Relaxed structures from a DFT study of Si on As's site at the As core of the Lomer edge dislocation in GaAs (F-43m)

They can include metastable forms and reference structures, such as a clean host or a free molecule. Learned potentials proposed many of the starting structures, and made any amorphous part.

The defect in the dipole's cell (As279Ga280Si, charge -1), relaxed in r2SCAN:
560
Lattice="19.9079 -20.1493 -2.0116 19.9108 20.1493 1.9971 0 0 16.0337" pbc="T T T"
Ga 19.952 -18.003 -0.008
As 22.046 -16.565 -0.009
As 18.075 -16.511 -0.008
Ga 24.437 -12.281 -0.01
Ga 20.443 -12.249 -0.008
Ga 16.545 -12.145 -0.007
Ga 12.63 -11.982 -0.005
As 26.512 -10.881 -0.011
As 18.531 -10.757 -0.007
As 22.455 -10.812 -0.01
As 10.615 -10.676 -0.004
As 14.637 -10.681 -0.006
Ga 8.633 -6.677 -0.004
Ga 12.597 -6.677 -0.006
Ga 16.496 -6.566 -0.007
Ga 20.366 -6.476 -0.008
Ga 24.382 -6.459 -0.011
Ga 28.543 -6.321 -0.01
Ga 32.51 -6.318 -0.013
As 10.615 -5.364 -0.005
As 6.729 -5.225 -0.004
As 14.502 -5.226 -0.006
As 18.351 -5.039 -0.008
As 22.312 -5.029 -0.009
As 26.359 -4.986 -0.01
As 34.693 -4.985 -0.013
Si 30.526 -4.861 -0.012
Ga 9.399 -1.238 -0.005
Ga 11.833 -1.239 -0.005
Ga 5.555 -0.822 -0.002
Ga 15.676 -0.822 -0.007
Ga 1.543 -0.741 -0.001
Ga 19.689 -0.742 -0.008
Ga 23.725 -0.7 -0.009
Ga 37.326 -0.699 -0.014
Ga 27.813 -0.642 -0.009
Ga 33.237 -0.639 -0.013
Ga 30.526 -3.422 1.934
As 19.557 -19.404 1.996
Ga 18.293 -15.096 1.996
Ga 22.26 -15.141 1.995
As 20.33 -13.673 1.996
As 24.347 -13.737 1.994
As 16.474 -13.522 1.998
Ga 18.531 -9.362 1.997
Ga 22.46 -9.364 1.994
Ga 26.509 -9.389 1.995
Ga 30.527 -9.385 1.993
Ga 10.615 -9.334 2
Ga 14.626 -9.336 1.998
As 8.606 -8.019 2.001
As 12.624 -8.019 1.999
As 16.577 -7.935 1.998
As 20.47 -7.902 1.996
As 24.466 -7.928 1.992
As 28.506 -7.873 1.978
Ga 10.615 -4.031 2
Ga 6.846 -3.864 2
Ga 14.387 -3.864 1.998
Ga 18.159 -3.625 1.996
Ga 22.128 -3.596 1.994
Ga 26.223 -3.519 1.983
Ga 34.828 -3.519 1.98
As 8.792 -2.513 1.999
As 12.439 -2.515 2
As 5.123 -2.214 2.002
As 16.109 -2.214 1.997
As 20.045 -2.148 1.996
As 24.054 -2.118 1.995
As 36.996 -2.118 1.989
As 28.222 -2.029 1.999
As 32.83 -2.027 1.997
Ga 8.185 1.912 2.001
Ga 13.047 1.911 1.998
Ga 4.057 2.1 2.003
Ga 17.176 2.099 1.996
Ga 21.189 2.146 1.996
Ga 25.124 2.203 1.994
Ga 35.926 2.203 1.988
Ga 28.792 2.672 1.991
Ga 32.256 2.672 1.989
As 10.616 3.109 2
As 6.242 3.469 2.001
As 14.99 3.468 1.998
As 19.095 3.584 1.997
As 23.065 3.638 1.996
As 26.769 3.928 1.994
As 34.279 3.926 1.991
As 30.524 4.272 1.992
Ga 8.605 7.727 2
Ga 12.629 7.727 1.999
Ga 16.704 7.868 1.998
Ga 20.699 7.901 1.996
Ga 24.595 8.005 1.994
Ga 28.51 8.167 1.994
As 10.617 9.251 1.999
As 14.629 9.268 1.998
As 18.686 9.337 1.997
As 22.609 9.394 1.995
As 26.503 9.468 1.994
Ga 24.646 13.585 1.994
Ga 16.761 13.689 1.998
Ga 20.775 13.674 1.996
As 18.829 15.122 1.997
As 22.79 15.111 1.995
Ga 19.951 -18.004 4
As 22.045 -16.565 3.999
As 18.074 -16.511 4.001
Ga 24.434 -12.284 4
Ga 20.442 -12.249 4
Ga 16.544 -12.145 4.002
Ga 12.63 -11.982 4.003
As 26.51 -10.886 3.997
As 18.531 -10.757 4.001
As 22.454 -10.813 3.998
As 10.615 -10.676 4.004
As 14.637 -10.681 4.002
Ga 8.633 -6.677 4.005
Ga 12.598 -6.676 4.003
Ga 16.498 -6.566 4.002
Ga 20.37 -6.477 3.999
Ga 24.385 -6.468 3.996
Ga 28.48 -6.383 3.987
Ga 32.571 -6.385 3.987
As 10.615 -5.364 4.004
As 6.727 -5.225 4.004
As 14.503 -5.226 4.003
As 18.355 -5.039 4
As 22.319 -5.029 3.998
As 26.361 -4.976 3.992
As 34.688 -4.976 3.99
As 30.525 -4.85 3.996
Ga 9.399 -1.238 4.004
Ga 11.833 -1.239 4.004
Ga 5.555 -0.822 4.006
Ga 15.677 -0.822 4.001
Ga 1.542 -0.742 4.007
Ga 19.69 -0.743 4
Ga 23.727 -0.701 3.998
Ga 37.325 -0.7 3.992
Ga 27.809 -0.63 3.987
Ga 33.241 -0.627 3.987
As 7.751 0.529 4.005
As 13.48 0.529 4.002
As 3.679 0.695 4.007
As 17.552 0.695 4
As 21.583 0.745 4
As 25.617 0.82 4.001
As 35.435 0.82 3.995
As 29.279 1.336 3.997
As 31.768 1.336 3.996
Ga 10.617 4.637 4.004
Ga 6.406 4.913 4.005
Ga 14.827 4.912 4.002
Ga 18.881 5.009 4.001
Ga 22.848 5.053 4
Ga 26.679 5.301 3.997
Ga 34.371 5.3 3.995
Ga 30.525 5.571 3.996
As 8.583 6.216 4.003
As 12.65 6.216 4.002
As 16.793 6.412 4.002
As 20.811 6.477 4
As 24.665 6.628 3.998
As 28.516 6.833 3.998
As 32.535 6.833 3.996
Ga 14.63 10.761 4.004
Ga 18.682 10.785 4.001
Ga 22.61 10.789 3.999
Ga 26.514 10.814 3.998
As 16.675 12.22 4
As 20.67 12.249 4
As 24.564 12.215 3.998
As 12.636 12.279 3.987
Ga 22.984 16.524 4
Ga 19.014 16.555 4
As 21.097 18.002 4
As 19.554 -19.405 6.004
Ga 18.293 -15.096 6.004
Ga 22.259 -15.142 6.004
As 20.329 -13.673 6.004
As 24.346 -13.739 6.003
As 16.474 -13.522 6.006
Ga 18.531 -9.362 6.006
Ga 22.458 -9.367 6.003
Ga 26.504 -9.395 6.001
Ga 10.615 -9.334 6.008
Ga 14.626 -9.336 6.006
As 8.606 -8.019 6.009
As 12.624 -8.019 6.007
As 16.578 -7.935 6.006
As 20.471 -7.902 6.004
As 24.466 -7.93 6.001
As 28.512 -7.878 5.999
Ga 10.615 -4.031 6.008
Ga 6.845 -3.864 6.008
Ga 14.387 -3.864 6.007
Ga 18.161 -3.626 6.004
Ga 22.133 -3.598 6.002
Ga 26.226 -3.527 5.998
Ga 34.825 -3.526 5.995
Ga 30.524 -3.378 5.998
As 8.792 -2.513 6.008
As 12.44 -2.515 6.008
As 5.121 -2.215 6.01
As 16.11 -2.215 6.005
As 20.049 -2.149 6.004
As 24.06 -2.12 6.003
As 36.99 -2.119 5.997
As 28.223 -2.026 5.999
As 32.827 -2.025 5.996
Ga 8.184 1.911 6.009
Ga 13.048 1.911 6.006
Ga 4.056 2.099 6.011
Ga 17.177 2.099 6.005
Ga 21.19 2.145 6.004
Ga 25.125 2.204 6.004
Ga 35.926 2.204 5.998
Ga 28.791 2.675 5.999
Ga 32.256 2.674 5.999
As 10.616 3.108 6.007
As 6.242 3.468 6.009
As 14.991 3.468 6.006
As 19.096 3.584 6.005
As 23.065 3.638 6.005
As 26.769 3.929 6.002
As 34.28 3.928 6
As 30.524 4.273 6.001
Ga 8.603 7.722 6.008
Ga 12.631 7.722 6.008
Ga 16.707 7.866 6.006
Ga 20.699 7.9 6.004
Ga 24.596 8.005 6.003
Ga 28.511 8.167 6.002
As 10.617 9.245 6.005
As 14.631 9.264 6.006
As 18.686 9.337 6.005
As 22.61 9.394 6.003
As 26.503 9.468 6.003
Ga 24.644 13.585 6.002
Ga 16.758 13.682 6.004
Ga 20.771 13.673 6.004
As 18.822 15.121 6.004
As 22.786 15.11 6.004
Ga 19.95 -18.005 8.009
As 22.044 -16.566 8.008
As 18.074 -16.511 8.008
Ga 24.433 -12.284 8.007
Ga 20.442 -12.25 8.009
Ga 16.544 -12.145 8.011
Ga 12.63 -11.982 8.012
As 26.511 -10.886 8.006
As 18.531 -10.756 8.01
As 22.454 -10.813 8.007
As 10.615 -10.676 8.013
As 14.637 -10.681 8.011
Ga 8.632 -6.677 8.013
Ga 12.598 -6.676 8.011
Ga 16.498 -6.566 8.01
Ga 20.37 -6.477 8.008
Ga 24.382 -6.471 8.007
Ga 28.471 -6.386 8.006
Ga 32.579 -6.384 8.004
As 10.615 -5.364 8.012
As 6.727 -5.225 8.013
As 14.504 -5.226 8.011
As 18.355 -5.039 8.009
As 22.32 -5.029 8.008
As 26.359 -4.978 8.007
As 34.691 -4.977 8.004
As 30.525 -4.859 8.005
Ga 9.399 -1.239 8.012
Ga 11.833 -1.239 8.012
Ga 5.553 -0.822 8.014
Ga 15.678 -0.822 8.009
Ga 1.54 -0.743 8.015
Ga 19.692 -0.744 8.009
Ga 23.73 -0.703 8.008
Ga 37.321 -0.702 8.002
Ga 27.82 -0.632 8.006
Ga 33.231 -0.63 8.004
As 7.75 0.529 8.013
As 13.48 0.529 8.01
As 3.677 0.695 8.015
As 17.554 0.694 8.009
As 21.586 0.744 8.008
As 25.622 0.817 8.008
As 35.429 0.817 8.002
As 29.279 1.339 8.006
As 31.767 1.338 8.005
Ga 10.617 4.634 8.012
Ga 6.404 4.911 8.014
Ga 14.828 4.91 8.011
Ga 18.882 5.007 8.009
Ga 22.847 5.054 8.009
Ga 26.679 5.302 8.007
Ga 34.371 5.3 8.004
Ga 30.525 5.572 8.006
As 8.582 6.214 8.012
As 12.651 6.213 8.011
As 16.794 6.411 8.01
As 20.811 6.477 8.009
As 24.665 6.628 8.007
As 28.516 6.834 8.006
As 32.534 6.833 8.004
Ga 10.617 10.746 8.011
Ga 14.638 10.754 8.01
Ga 18.683 10.783 8.009
Ga 22.61 10.788 8.007
Ga 26.514 10.814 8.007
As 16.676 12.22 8.009
As 20.67 12.248 8.008
As 24.563 12.215 8.007
As 12.63 12.272 8.01
Ga 22.981 16.523 8.008
Ga 19.01 16.552 8.008
As 21.093 18.001 8.008
As 19.556 -19.404 10.013
Ga 18.292 -15.097 10.013
Ga 22.259 -15.142 10.012
As 20.329 -13.673 10.013
As 24.346 -13.739 10.011
As 16.474 -13.522 10.015
Ga 18.531 -9.362 10.014
Ga 22.458 -9.367 10.012
Ga 26.504 -9.395 10.011
Ga 10.615 -9.334 10.017
Ga 14.627 -9.335 10.015
As 8.606 -8.019 10.017
As 12.624 -8.019 10.016
As 16.578 -7.935 10.015
As 20.471 -7.901 10.013
As 24.466 -7.93 10.012
As 28.511 -7.878 10.013
Ga 10.616 -4.031 10.017
Ga 6.845 -3.864 10.017
Ga 14.387 -3.864 10.015
Ga 18.161 -3.626 10.013
Ga 22.133 -3.598 10.013
Ga 26.226 -3.526 10.015
Ga 34.825 -3.526 10.013
Ga 30.525 -3.378 10.013
As 8.792 -2.513 10.016
As 12.44 -2.515 10.016
As 5.121 -2.215 10.019
As 16.11 -2.215 10.014
As 20.049 -2.149 10.014
As 24.06 -2.12 10.013
As 36.99 -2.119 10.008
As 28.223 -2.026 10.014
As 32.827 -2.025 10.012
Ga 8.184 1.91 10.018
Ga 13.048 1.91 10.015
Ga 4.055 2.098 10.019
Ga 17.178 2.098 10.013
Ga 21.19 2.144 10.013
Ga 25.125 2.204 10.012
Ga 35.926 2.204 10.006
Ga 28.791 2.674 10.013
Ga 32.256 2.674 10.012
As 10.616 3.107 10.016
As 6.241 3.467 10.018
As 14.991 3.467 10.015
As 19.096 3.583 10.013
As 23.065 3.638 10.012
As 26.769 3.929 10.011
As 34.279 3.928 10.008
As 30.524 4.273 10.01
Ga 8.602 7.718 10.017
Ga 12.632 7.718 10.016
Ga 16.707 7.865 10.014
Ga 20.699 7.9 10.013
Ga 24.596 8.005 10.011
Ga 28.511 8.168 10.011
As 10.617 9.242 10.016
As 14.63 9.264 10.015
As 18.686 9.336 10.014
As 22.609 9.394 10.012
As 26.503 9.468 10.011
Ga 24.643 13.584 10.011
Ga 16.76 13.679 10.015
Ga 20.771 13.673 10.013
As 18.822 15.121 10.014
As 22.786 15.11 10.012
Ga 19.951 -18.004 12.018
As 22.045 -16.565 12.016
As 18.074 -16.512 12.017
Ga 24.434 -12.284 12.015
Ga 20.442 -12.25 12.017
Ga 16.545 -12.145 12.019
Ga 12.63 -11.983 12.02
As 26.51 -10.886 12.015
As 18.531 -10.757 12.018
As 22.454 -10.813 12.016
As 10.615 -10.677 12.021
As 14.637 -10.682 12.019
Ga 8.632 -6.677 12.022
Ga 12.598 -6.676 12.02
Ga 16.498 -6.566 12.019
Ga 20.37 -6.477 12.017
Ga 24.385 -6.468 12.018
Ga 28.48 -6.384 12.024
Ga 32.57 -6.384 12.021
As 10.615 -5.364 12.021
As 6.727 -5.225 12.021
As 14.503 -5.226 12.019
As 18.355 -5.039 12.017
As 22.319 -5.029 12.018
As 26.361 -4.977 12.021
As 34.689 -4.976 12.018
As 30.525 -4.85 12.015
Ga 9.399 -1.238 12.02
Ga 11.833 -1.239 12.02
Ga 5.554 -0.822 12.023
Ga 15.677 -0.822 12.018
Ga 1.542 -0.742 12.024
Ga 19.69 -0.743 12.018
Ga 23.727 -0.702 12.019
Ga 37.324 -0.701 12.013
Ga 27.809 -0.63 12.024
Ga 33.242 -0.628 12.022
As 7.751 0.529 12.022
As 13.48 0.529 12.019
As 3.679 0.695 12.024
As 17.552 0.695 12.017
As 21.583 0.745 12.017
As 25.616 0.82 12.015
As 35.434 0.821 12.009
As 29.279 1.335 12.015
As 31.768 1.335 12.014
Ga 10.616 4.634 12.02
Ga 6.404 4.911 12.022
Ga 14.828 4.91 12.019
Ga 18.882 5.008 12.017
Ga 22.848 5.053 12.017
Ga 26.679 5.301 12.016
Ga 34.371 5.3 12.013
Ga 30.525 5.571 12.015
As 8.582 6.214 12.022
As 12.651 6.213 12.02
As 16.794 6.411 12.019
As 20.811 6.476 12.017
As 24.665 6.628 12.015
As 28.516 6.833 12.015
As 32.534 6.833 12.013
Ga 10.617 10.746 12.022
Ga 14.638 10.754 12.02
Ga 18.683 10.783 12.019
Ga 22.61 10.788 12.016
Ga 26.514 10.814 12.015
As 16.675 12.22 12.02
As 20.67 12.248 12.017
As 24.563 12.215 12.015
As 12.63 12.272 12.022
Ga 22.981 16.523 12.017
Ga 19.01 16.552 12.019
As 21.093 18.001 12.017
As 19.558 -19.403 14.022
Ga 18.293 -15.096 14.021
Ga 22.26 -15.141 14.021
As 20.33 -13.673 14.021
As 24.348 -13.737 14.02
As 16.474 -13.522 14.023
Ga 18.531 -9.362 14.022
Ga 22.459 -9.365 14.02
Ga 26.511 -9.388 14.016
Ga 30.526 -9.385 14.016
Ga 10.615 -9.334 14.025
Ga 14.626 -9.336 14.023
As 8.606 -8.019 14.026
As 12.624 -8.019 14.024
As 16.577 -7.935 14.023
As 20.47 -7.902 14.022
As 24.466 -7.929 14.022
As 28.506 -7.872 14.034
Ga 10.615 -4.031 14.025
Ga 6.846 -3.864 14.025
Ga 14.386 -3.864 14.024
Ga 18.159 -3.625 14.021
Ga 22.129 -3.595 14.022
Ga 26.225 -3.522 14.031
Ga 34.828 -3.519 14.028
As 8.792 -2.513 14.024
As 12.439 -2.515 14.025
As 5.122 -2.214 14.027
As 16.109 -2.214 14.022
As 20.045 -2.148 14.022
As 24.055 -2.119 14.021
As 36.996 -2.118 14.016
As 28.221 -2.028 14.014
As 32.829 -2.027 14.011
Ga 8.184 1.911 14.026
Ga 13.047 1.911 14.023
Ga 4.056 2.099 14.028
Ga 17.176 2.099 14.021
Ga 21.189 2.146 14.021
Ga 25.125 2.203 14.022
Ga 35.926 2.203 14.017
Ga 28.792 2.672 14.021
Ga 32.256 2.672 14.02
As 10.616 3.108 14.025
As 6.242 3.468 14.027
As 14.99 3.468 14.024
As 19.095 3.584 14.022
As 23.065 3.638 14.021
As 26.769 3.928 14.019
As 34.279 3.926 14.017
As 30.524 4.272 14.019
Ga 8.603 7.722 14.025
Ga 12.631 7.721 14.023
Ga 16.707 7.866 14.022
Ga 20.699 7.9 14.021
Ga 24.596 8.005 14.02
Ga 28.51 8.167 14.019
As 10.617 9.245 14.028
As 14.631 9.264 14.024
As 18.686 9.336 14.023
As 22.61 9.394 14.02
As 26.503 9.468 14.019
Ga 24.644 13.585 14.019
Ga 16.758 13.682 14.026
Ga 20.771 13.673 14.022
As 18.822 15.122 14.023
As 22.786 15.111 14.021
Ga 30.524 -3.421 14.076
As 7.752 0.53 16.031
As 13.479 0.53 16.027
As 3.68 0.696 16.032
As 17.551 0.696 16.026
As 21.582 0.745 16.025
As 25.619 0.817 16.025
As 35.432 0.817 16.019
As 29.278 1.331 16.023
As 31.768 1.33 16.022
Ga 10.617 4.637 16.029
Ga 6.406 4.913 16.031
Ga 14.827 4.912 16.027
Ga 18.88 5.009 16.026
Ga 22.847 5.053 16.025
Ga 26.679 5.3 16.023
Ga 34.371 5.299 16.021
Ga 30.525 5.572 16.023
As 8.583 6.216 16.031
As 12.65 6.216 16.029
As 16.793 6.412 16.027
As 20.81 6.477 16.026
As 24.665 6.628 16.024
As 28.515 6.833 16.023
As 32.535 6.833 16.021
Ga 14.63 10.762 16.026
Ga 18.682 10.785 16.027
Ga 22.61 10.789 16.024
Ga 26.515 10.814 16.023
As 16.675 12.221 16.029
As 20.67 12.249 16.026
As 24.564 12.215 16.024
As 12.636 12.278 16.044
Ga 22.983 16.524 16.025
Ga 19.014 16.554 16.028
As 21.097 18.002 16.025
